With HSE06 (partly with r2SCAN force constants) + T-matrix and Boltzmann transport, we obtain for Al-site Cu (CuAl) in zinc-blende aluminum arsenide (charge -2, no free-carrier scattering, 1e20 defects/cm³) (remark: the same calculation in r2SCAN missed its lab check on dopants that give free carriers; the defect's scattering is probably a little low) an average phonon-defect scattering rate at 0.5 THz of 0.012 ns⁻¹, an average phonon-defect scattering rate at 1 THz of 0.27 ns⁻¹, an average phonon-defect scattering rate at 1.5 THz of 3.0 ns⁻¹, an average phonon-defect scattering rate at 2 THz of 70 ns⁻¹, an average phonon-defect scattering rate at 3 THz of 64 ns⁻¹ and an average phonon-defect scattering rate at 4 THz of 63 ns⁻¹.
With r2SCAN + T-matrix and Boltzmann transport, we obtain for the O interstitial (Oᵢ) in zinc-blende boron phosphide (neutral, 1e20 defects/cm³) (remark: this method missed its lab check; rough, as an atom is too loosely held to be harmonic) an average phonon-defect scattering rate at 1.5 THz of 6.1 ns⁻¹, an average phonon-defect scattering rate at 2 THz of 0.35 ns⁻¹, an average phonon-defect scattering rate at 3 THz of 0.48 ns⁻¹, an average phonon-defect scattering rate at 4 THz of 2.2 ns⁻¹, an average phonon-defect scattering rate at 6 THz of 81 ns⁻¹ and an average phonon-defect scattering rate at 8 THz of 64 ns⁻¹.
With PBEsol (partly with r2SCAN force constants) + T-matrix and Boltzmann transport, we obtain for Cd on Si's site in 3C-SiC (F-43m) (charge +1, 3 unpaired electrons, no free-carrier scattering, 1e20 defects/cm³) (remark: the same calculation in r2SCAN missed its lab check on dopants that give free carriers; the defect's scattering is probably a little low; leaves out scattering by the defect's spin or reorientation; from a small supercell, whose images affect the defect strongly; sensitive to a small gap between the defect's levels) an average phonon-defect scattering rate at 2 THz of 1.8 ns⁻¹, an average phonon-defect scattering rate at 3 THz of 43 ns⁻¹, an average phonon-defect scattering rate at 4 THz of 530 ns⁻¹, an average phonon-defect scattering rate at 6 THz of 57 ns⁻¹, an average phonon-defect scattering rate at 8 THz of 100 ns⁻¹ and an average phonon-defect scattering rate at 12 THz of 110 ns⁻¹.
With r2SCAN + T-matrix and Boltzmann transport, we obtain for the Na interstitial (Naᵢ) in c-silicon (charge +1, no free-carrier scattering, 1e20 defects/cm³) (remark: this method missed its lab check on dopants that give free carriers) an average phonon-defect scattering rate at 1 THz of 0.037 ns⁻¹, an average phonon-defect scattering rate at 1.5 THz of 0.21 ns⁻¹, an average phonon-defect scattering rate at 2 THz of 0.75 ns⁻¹, an average phonon-defect scattering rate at 3 THz of 6.3 ns⁻¹, an average phonon-defect scattering rate at 4 THz of 44 ns⁻¹ and an average phonon-defect scattering rate at 6 THz of 110 ns⁻¹.
Calculations on Cu on Al's site in zinc-blende AlP (F-43m) (charge -2, no free-carrier scattering, 1e20 defects/cm³) with r2SCAN + T-matrix and Boltzmann transport (remark: this method missed its lab check on dopants that give free carriers; the defect's scattering is probably a little low) yield an average phonon-defect scattering rate at 1 THz of 0.11 ns⁻¹, an average phonon-defect scattering rate at 1.5 THz of 0.85 ns⁻¹, an average phonon-defect scattering rate at 2 THz of 5.5 ns⁻¹, an average phonon-defect scattering rate at 3 THz of 200 ns⁻¹, an average phonon-defect scattering rate at 4 THz of 84 ns⁻¹ and an average phonon-defect scattering rate at 6 THz of 94 ns⁻¹.
Calculations on Al-site Pb (PbAl) in α-aluminum oxide (R3̄c) (charge +1, no free-carrier scattering, 1e20 defects/cm³) with r2SCAN + T-matrix and Boltzmann transport (remark: this method missed its lab check on dopants that give free carriers; the defect's scattering is probably a little low) yield an average phonon-defect scattering rate at 2 THz of 7.3 ns⁻¹, an average phonon-defect scattering rate at 3 THz of 290 ns⁻¹, an average phonon-defect scattering rate at 4 THz of 380 ns⁻¹, an average phonon-defect scattering rate at 6 THz of 91 ns⁻¹, an average phonon-defect scattering rate at 8 THz of 110 ns⁻¹ and an average phonon-defect scattering rate at 12 THz of 160 ns⁻¹.
With r2SCAN + T-matrix and Boltzmann transport, we obtain for erbium at a substitutional site in cubic C (carbon) (Fd3̄m, cubic) (-1 charge state, 1 × 10²⁰ defects per cm³, excluding phonon scattering by free carriers) (remark: this method missed its lab check on dopants that give free carriers) an average phonon-defect scattering rate at 4 THz of 34 ns⁻¹, an average phonon-defect scattering rate at 6 THz of 23 ns⁻¹, an average phonon-defect scattering rate at 8 THz of 35 ns⁻¹, an average phonon-defect scattering rate at 12 THz of 95 ns⁻¹, an average phonon-defect scattering rate at 16 THz of 180 ns⁻¹ and an average phonon-defect scattering rate at 24 THz of 140 ns⁻¹.
Calculations on Ge on Al's site in wurtzite AlN (P63mc) (charge -1, no free-carrier scattering, 1e20 defects/cm³) with PBEsol (partly with r2SCAN force constants) + T-matrix and Boltzmann transport (remark: the same calculation in r2SCAN missed its lab check on dopants that give free carriers; the defect's scattering is probably a little low) yield an average phonon-defect scattering rate at 2 THz of 31 ns⁻¹, an average phonon-defect scattering rate at 3 THz of 210 ns⁻¹, an average phonon-defect scattering rate at 4 THz of 67 ns⁻¹, an average phonon-defect scattering rate at 6 THz of 140 ns⁻¹, an average phonon-defect scattering rate at 8 THz of 130 ns⁻¹ and an average phonon-defect scattering rate at 12 THz of 150 ns⁻¹.
Calculations on Ga-site Y (YGa) in rhombohedral indium gallium zinc oxide (R3m) (ordered model, neutral, 1e20 defects/cm³) with HSE06 (partly with r2SCAN force constants) + T-matrix and Boltzmann transport (remark: the same calculation in r2SCAN missed its lab check; the real, disordered material conducts heat much less well) yield an average phonon-defect scattering rate at 0.5 THz of 0.0039 ns⁻¹, an average phonon-defect scattering rate at 1 THz of 0.071 ns⁻¹, an average phonon-defect scattering rate at 1.5 THz of 0.48 ns⁻¹, an average phonon-defect scattering rate at 2 THz of 3.1 ns⁻¹, an average phonon-defect scattering rate at 3 THz of 38 ns⁻¹ and an average phonon-defect scattering rate at 4 THz of 41 ns⁻¹.
Calculations on interstitial H in rutile SnO2 (P42/mnm) (charge +1, no free-carrier scattering, 1e20 defects/cm³) with HSE06 (partly with r2SCAN force constants) + T-matrix and Boltzmann transport (remark: the same calculation in r2SCAN missed its lab check on dopants that give free carriers; the defect's scattering is probably a little low) yield an average phonon-defect scattering rate at 1.5 THz of 0.25 ns⁻¹, an average phonon-defect scattering rate at 2 THz of 1.0 ns⁻¹, an average phonon-defect scattering rate at 3 THz of 11 ns⁻¹, an average phonon-defect scattering rate at 4 THz of 21 ns⁻¹, an average phonon-defect scattering rate at 6 THz of 29 ns⁻¹ and an average phonon-defect scattering rate at 8 THz of 42 ns⁻¹.
Calculations on Ga-site As (AsGa) in α-gallium(III) oxide (charge +2, no free-carrier scattering, 1e20 defects/cm³) with HSE06 (partly with r2SCAN force constants) + T-matrix and Boltzmann transport (remark: the same calculation in r2SCAN missed its lab check on dopants that give free carriers; the defect's scattering is probably a little low) yield an average phonon-defect scattering rate at 1.5 THz of 0.66 ns⁻¹, an average phonon-defect scattering rate at 2 THz of 2.8 ns⁻¹, an average phonon-defect scattering rate at 3 THz of 32 ns⁻¹, an average phonon-defect scattering rate at 4 THz of 63 ns⁻¹, an average phonon-defect scattering rate at 6 THz of 50 ns⁻¹ and an average phonon-defect scattering rate at 8 THz of 87 ns⁻¹.
Calculations on Bi on Zn's site in wurtzite ZnO (P63mc) (charge +1, no free-carrier scattering, 1e20 defects/cm³) with r2SCAN + T-matrix and Boltzmann transport (remark: this method missed its lab check on dopants that give free carriers; the defect's scattering is probably a little low; the longest shear waves are probably too slow) yield an average phonon-defect scattering rate at 0.5 THz of 0.49 ns⁻¹ and an average phonon-defect scattering rate at 1 THz of 20 ns⁻¹.
With PBEsol (partly with r2SCAN force constants) + T-matrix and Boltzmann transport, we obtain for Ga-site P (PGa) in zinc-blende gallium arsenide (F4̄3m) (neutral, 1e20 defects/cm³) (remark: the same calculation in r2SCAN missed its lab check; from a small supercell, whose images affect the defect strongly; the force constants are rough) an average phonon-defect scattering rate at 0.5 THz of 0.70 ns⁻¹, an average phonon-defect scattering rate at 1 THz of 25 ns⁻¹, an average phonon-defect scattering rate at 1.5 THz of 220 ns⁻¹, an average phonon-defect scattering rate at 2 THz of 68 ns⁻¹, an average phonon-defect scattering rate at 3 THz of 38 ns⁻¹ and an average phonon-defect scattering rate at 4 THz of 36 ns⁻¹.
Calculations on B on Mg's site in MgO (Fm-3m) (charge +1, B relaxed off the site, no free-carrier scattering, 1e20 defects/cm³) with HSE06 (partly with r2SCAN force constants) + T-matrix and Boltzmann transport (remark: the same calculation in r2SCAN missed its lab check on dopants that give free carriers; the defect's scattering is probably a little low) yield an average phonon-defect scattering rate at 2 THz of 1.2 ns⁻¹, an average phonon-defect scattering rate at 3 THz of 5.8 ns⁻¹, an average phonon-defect scattering rate at 4 THz of 17 ns⁻¹, an average phonon-defect scattering rate at 6 THz of 150 ns⁻¹, an average phonon-defect scattering rate at 8 THz of 150 ns⁻¹ and an average phonon-defect scattering rate at 12 THz of 210 ns⁻¹.
With r2SCAN + T-matrix and Boltzmann transport, we obtain for B-site P (PB) in c-boron nitride (charge +1, 1 unpaired electron, no free-carrier scattering, 1e20 defects/cm³) (remark: this method missed its lab check on dopants that give free carriers; the defect's scattering is probably a little low; leaves out scattering by the defect's spin or reorientation) an average phonon-defect scattering rate at 3 THz of 0.11 ns⁻¹, an average phonon-defect scattering rate at 4 THz of 0.36 ns⁻¹, an average phonon-defect scattering rate at 6 THz of 2.2 ns⁻¹, an average phonon-defect scattering rate at 8 THz of 9.9 ns⁻¹, an average phonon-defect scattering rate at 12 THz of 170 ns⁻¹ and an average phonon-defect scattering rate at 16 THz of 130 ns⁻¹.
Calculations on B on Al's site in AlSb (F-43m) (neutral, 1e20 defects/cm³) with r2SCAN + T-matrix and Boltzmann transport (remark: this method missed its lab check) yield an average phonon-defect scattering rate at 0.5 THz of 0.020 ns⁻¹, an average phonon-defect scattering rate at 1 THz of 0.45 ns⁻¹, an average phonon-defect scattering rate at 1.5 THz of 5.9 ns⁻¹, an average phonon-defect scattering rate at 2 THz of 31 ns⁻¹ and an average phonon-defect scattering rate at 3 THz of 83 ns⁻¹.
With PBEsol (partly with r2SCAN force constants) + T-matrix and Boltzmann transport, we obtain for Se on a lattice site (SeGe) in diamond-cubic germanium (Fd3̄m) (charge +1, 1 unpaired electron, no free-carrier scattering, 1e20 defects/cm³) (remark: the same calculation in r2SCAN missed its lab check on dopants that give free carriers; leaves out scattering by the defect's spin or reorientation; from a small supercell, whose images affect the defect strongly; the host's gap nearly or wholly closes in this functional; sensitive to a small gap between the defect's levels) an average phonon-defect scattering rate at 0.5 THz of 0.075 ns⁻¹, an average phonon-defect scattering rate at 1 THz of 1.5 ns⁻¹, an average phonon-defect scattering rate at 1.5 THz of 15 ns⁻¹, an average phonon-defect scattering rate at 2 THz of 43 ns⁻¹, an average phonon-defect scattering rate at 3 THz of 25 ns⁻¹ and an average phonon-defect scattering rate at 4 THz of 30 ns⁻¹.
Calculations on the O interstitial (Oᵢ) in beta-silicon nitride (P6₃/m) (neutral, 1e20 defects/cm³) with HSE06 (partly with r2SCAN force constants) + T-matrix and Boltzmann transport (remark: the same calculation in r2SCAN missed its lab check; this method makes the pure crystal's conductivity far too high) yield an average phonon-defect scattering rate at 2 THz of 0.15 ns⁻¹, an average phonon-defect scattering rate at 3 THz of 2.3 ns⁻¹, an average phonon-defect scattering rate at 4 THz of 3.5 ns⁻¹, an average phonon-defect scattering rate at 6 THz of 84 ns⁻¹, an average phonon-defect scattering rate at 8 THz of 77 ns⁻¹ and an average phonon-defect scattering rate at 12 THz of 75 ns⁻¹.
Calculations on Ge-site Pt (PtGe) in zinc-blende GeSi (F4̄3m) (ordered model, neutral, 1e20 defects/cm³) with PBEsol (partly with r2SCAN force constants) + T-matrix and Boltzmann transport (remark: the same calculation in r2SCAN missed its lab check; rough, as its electronic state depends on the k-points; the real, disordered material conducts heat much less well; rough, as an atom is too loosely held to be harmonic; the force constants are rough) yield an average phonon-defect scattering rate at 0.5 THz of 35 ns⁻¹, an average phonon-defect scattering rate at 1 THz of 57 ns⁻¹, an average phonon-defect scattering rate at 1.5 THz of 33 ns⁻¹, an average phonon-defect scattering rate at 2 THz of 110 ns⁻¹, an average phonon-defect scattering rate at 3 THz of 90 ns⁻¹ and an average phonon-defect scattering rate at 4 THz of 69 ns⁻¹.
With r2SCAN + T-matrix and Boltzmann transport, we obtain for interstitial H in monoclinic ZrO2 (P21/c) (charge +1, no free-carrier scattering, 1e20 defects/cm³) (remark: this method missed its lab check on dopants that give free carriers; the defect's scattering is probably a little low; the host's anharmonic force constants fit less well than usual) an average phonon-defect scattering rate at 1.5 THz of 0.34 ns⁻¹, an average phonon-defect scattering rate at 2 THz of 0.95 ns⁻¹, an average phonon-defect scattering rate at 3 THz of 6.6 ns⁻¹, an average phonon-defect scattering rate at 4 THz of 24 ns⁻¹, an average phonon-defect scattering rate at 6 THz of 41 ns⁻¹ and an average phonon-defect scattering rate at 8 THz of 57 ns⁻¹.
Calculations on P-site B (BP) in zinc-blende indium phosphide (charge -2, no free-carrier scattering, 1e20 defects/cm³) with r2SCAN + T-matrix and Boltzmann transport (remark: this method missed its lab check on dopants that give free carriers; the defect's scattering is probably a little low) yield an average phonon-defect scattering rate at 0.5 THz of 0.0059 ns⁻¹, an average phonon-defect scattering rate at 1 THz of 0.16 ns⁻¹, an average phonon-defect scattering rate at 1.5 THz of 5.5 ns⁻¹, an average phonon-defect scattering rate at 2 THz of 42 ns⁻¹ and an average phonon-defect scattering rate at 3 THz of 57 ns⁻¹.
With r2SCAN + T-matrix and Boltzmann transport, we obtain for the Ni interstitial (Niᵢ) in cubic boron arsenide (neutral, 1e20 defects/cm³) (remark: this method missed its lab check; rough, as an atom is too loosely held to be harmonic) an average phonon-defect scattering rate at 1.5 THz of 150 ns⁻¹, an average phonon-defect scattering rate at 2 THz of 21 ns⁻¹, an average phonon-defect scattering rate at 3 THz of 8.3 ns⁻¹, an average phonon-defect scattering rate at 4 THz of 14 ns⁻¹, an average phonon-defect scattering rate at 6 THz of 29 ns⁻¹ and an average phonon-defect scattering rate at 8 THz of 25 ns⁻¹.
Calculations on Hf-site Mo (MoHf) in m-hafnia (charge +2, no free-carrier scattering, 1e20 defects/cm³) with PBEsol (partly with r2SCAN force constants) + T-matrix and Boltzmann transport (remark: the same calculation in r2SCAN missed its lab check on dopants that give free carriers; the defect's scattering is probably a little low; the host's anharmonic force constants fit less well than usual) yield an average phonon-defect scattering rate at 1.5 THz of 1.5 ns⁻¹, an average phonon-defect scattering rate at 2 THz of 5.3 ns⁻¹, an average phonon-defect scattering rate at 3 THz of 29 ns⁻¹, an average phonon-defect scattering rate at 4 THz of 51 ns⁻¹, an average phonon-defect scattering rate at 6 THz of 72 ns⁻¹ and an average phonon-defect scattering rate at 8 THz of 120 ns⁻¹.
Calculations on Sn on Ga's site in wurtzite GaN (P63mc) (charge +1, no free-carrier scattering, 1e20 defects/cm³) with HSE06 (partly with r2SCAN force constants) + T-matrix and Boltzmann transport (remark: the same calculation in r2SCAN missed its lab check on dopants that give free carriers; the defect's scattering is probably a little low) yield an average phonon-defect scattering rate at 1 THz of 0.029 ns⁻¹, an average phonon-defect scattering rate at 1.5 THz of 0.17 ns⁻¹, an average phonon-defect scattering rate at 2 THz of 0.67 ns⁻¹, an average phonon-defect scattering rate at 3 THz of 7.3 ns⁻¹, an average phonon-defect scattering rate at 4 THz of 64 ns⁻¹ and an average phonon-defect scattering rate at 6 THz of 25 ns⁻¹.